1. amorphous Si3N4 with 4.3 NH2 and 4.3 NH per nm², reaction [C3H4F3S]* + MoO2Cl2 → Cl* + [C3H4F3S]MoO2Cl at a full inhibitor layer of CF3C2H4SH (bound by CF3C2H4SH + NH2* → C3H4SF3* + NH3; 3.4 per nm²), 1.16 nm² cell, gas at 10 Pa: transition-state theory on HSE06-D3(BJ)//r²SCAN+rVV10 (remark: not checked against measurements; from a constrained structure, not a true saddle; its edge-sharing tetrahedra may be unusually reactive; one patch of a glass that a learned potential made; the slab has a lower form; the true top may be higher; with estimated vibrations) activation energy for reaction out of the adsorbed state from the Arrhenius equation at 400 °C 0.35 eV, base-10 logarithm of the unimolecular rate constant from the adsorbed state in s⁻¹ at 400 °C 9.7, decadic logarithm of the reverse reaction rate constant, k in s⁻¹, at 400 °C 9.2, log10 of the reactive sticking coefficient at 400 °C -3.9
2. m-ZrO2, Ge_Zr, charge -1, spin 1/2, about C1 symmetry, nucleus: Zr with 7 O at 2.04 to 2.28 Å, 3.65 Å from the atom with the most spin: PBEsol on HSE06 geometries (remark: this charge is never the stable one) CQ(⁹¹Zr) -21.3 MHz, spin density integrated over the atom's Voronoi cell 0.014 electrons
3. amorphous InGaZnO4 cooled from the melt at 270 K/ps, O atom (bonded to 1 In, 1 Ga and 2 Zn; 3.45 Å from the defect) at an O vacancy holding one H (charge -1; as H on metal; the missing O was bonded to 1 In, 1 Ga and 2 Zn; nearest metals Zn at 1.7 Å, Zn at 1.8 Å, Ga at 1.8 Å, In at 2.6 Å and Zn at 3.3 Å): DFT-r2SCAN (remark: such values missed their lab check; a learned potential made the glass; it may ionize in a larger cell; metals trap two of the electrons, and in HSE06 such forms are almost never as stable as charge +1; the sign means little, as η is near 1) ¹⁷O QCC (C_Q) -2.97 MHz, electric-field-gradient (EFG) asymmetry η 0.94
4. an isolated pair of neutral Ne and Ca atoms, lowest electronic state found, head-on collision, by centre-of-mass energy: scalar-relativistic Hartree-Fock (remark: not checked against measurements) distance of closest approach at 1 eV 2.079 angstrom, distance of closest approach at 3 eV 1.737 angstrom, distance of closest approach at 10 eV 1.434 angstrom, distance of closest approach at 30 eV 1.151 angstrom, distance of closest approach at 100 eV 0.820 angstrom, distance of closest approach at 300 eV 0.595 angstrom
5. zinc blende Ga0.75Sc0.25N with O on 6.25% of the anion sites and compensating vacancies on 2.08% of the cation sites, zero stress, one Ga35Sc12N45O3 special quasirandom structure (SQS): HSE06 on r²SCAN+rVV10 geometries (remark: not checked against measurements) energy difference from the wurtzite phase, E − E_wurtzite 55.3 meV per formula unit
6. IrF6(a) + SiI3(a) → IrF5(a) + SiFI3(a) step at the silicon-terminated (011) plane of IrSi (indexed with b < a < c): rev-vdW-DF2 (remark: this method missed its lab check; only an estimate, as no saddle converged) ETS − EIS, with the reactants adsorbed separately as the initial state 3.48 eV
7. the gas-phase reaction HfCpCl3 + Si(NH2)4 → Hf(NH2)Cl3 + Si(NH2)3(cyclo[CHCHCHCHCH]), second reactant: a molecular model of an amino group; surface modeled: silicon nitride: ωB97M-V//ωB97X-D3(BJ) (remark: not checked against measurements) enthalpy change from reactants to products at 298 K 144.9 kJ/mol, reaction Gibbs free energy (T = 100 °C, p = 1 bar) 122.2 kJ/mol, reaction Gibbs free energy (T = 200 °C, p = 1 bar) 116.6 kJ/mol, reaction Gibbs free energy (T = 300 °C, p = 1 bar) 111.0 kJ/mol, reaction Gibbs free energy (T = 400 °C, p = 1 bar) 105.5 kJ/mol
8. one added water molecule (whole or as two hydroxyls) in amorphous In-Ga-Zn oxide (In:Ga:Zn = 1:1:2), at a site beside a void where it rests at charge 0 as two hydroxyls, with O bonded to Zn at 1.92 Å, Zn at 2.08 Å, In at 2.35 Å, and O bonded to Ga at 1.83 Å, Zn at 1.97 Å: HISS (remark: a learned potential made the glass; not checked against measurements, and a related check on crystals missed; one site in one model) energy of two hydroxyls relative to the intact molecule -0.99 eV
9. zinc-blende SiC, Ga_C, growth conditions chosen to minimise the dopant's formation energy, chemical potentials of 0 eV (Ga) and -0.59 eV (C) referenced to the elements: r²SCAN with HSE06 band edges (remark: not converged with the cell's size; the defect may not keep this charge in a larger cell; an unsure finite-size correction; not checked against measurements) defect formation energy at the valence band maximum (q = +5) 4.49 eV, defect formation energy at the valence band maximum (q = +4) 4.03 eV
10. the gas-phase reaction SiH3Cl + HF → SiH2FCl + H2: transition-state theory on r²SCAN-D4//PBE0-D3(BJ) (remark: not checked against measurements; the barrier from the reactants' complex may be much higher) log10 of the pseudo-first-order rate constant in s⁻¹ at 100 Pa of co-reactant and 200 °C -7.5, log10 of the pseudo-first-order rate constant in s⁻¹ at 100 Pa of co-reactant and 300 °C -5.6, log10 of the pseudo-first-order rate constant in s⁻¹ at 100 Pa of co-reactant and 400 °C -4.2
11. bare W(110), reaction [C5H7O2]* + Mo(PhEt)2 → [C5H7O2]Mo(PhEt)* + PhEt (Mo(PhEt)2 = bis(ethylbenzene)molybdenum) at a full inhibitor layer of acetylacetone (enol) (bound by Hacac → C5H7O2* + ½ H2; 2.7 per nm²), 1.48 nm² cell, gas at 10 Pa: transition-state theory on rev-vdW-DF2//r²SCAN+rVV10 (remark: not checked against measurements; from a constrained structure, not a true saddle; the constraint may raise the top; with estimated vibrations) base-10 logarithm of the unimolecular rate constant from the adsorbed state in s⁻¹ at 250 °C -21.0
12. gaseous Ru(allyl)Br(CO)2, name: (allyl)bromodicarbonylruthenium: r²SCAN-D4//ωB97X-D3(BJ) (remark: not checked against measurements) first vertical ionization energy 8.25 eV, adiabatic ionization energy (AIE) 8.06 eV, vertical electron affinity 1.44 eV, adiabatic electron affinity EA_ad 2.08 eV, E(neutral) − E(anion) at the anion's equilibrium geometry 2.50 eV
13. gas-phase dissociation GeMe3 → GeMe2 + CH3: B2GP-PLYP-D3(BJ)//ωB97X-D3(BJ) (remark: not checked against measurements; a structure keeps a stray imaginary mode) bond dissociation energy at 0 K 2.05 eV
14. RuH(PF2)2(PF3)* dissociation into RuH(PF2)2* and PF3* on Ru(0001): optB88-vdW//rev-vdW-DF2 (remark: the same calculation in rev-vdW-DF2 missed its lab check; only an estimate, as no saddle converged) ETS − EIS, with the adsorbed reactant as initial state 1.25 eV
15. amorphous SiO2 (OH/Si = 1/6, modeled as Si36O75H6), one He atom, lowest-energy interstitial site of one cell, centre 2.98 Å from the nearest pristine host atom, shortest contact with the host He···O 2.98 Å, static configuration: r²SCAN+rVV10 (remark: the glass is a bond-switching model) net Bader charge of the helium atom -0.01 e, maximum host-atom displacement 0.01 angstrom, glass deformation energy E_def 0.00 eV
16. N on O's site in amorphous In-Ga-Zn oxide (In:Ga:Zn = 3:1:2), mean over sites: DD-PBE0 (remark: a learned potential made the glass; not checked against measurements, and a related check on crystals missed) (+/-) charge transition level below the CBM 0.89 eV, (+/-) charge transition level above the VBM 2.07 eV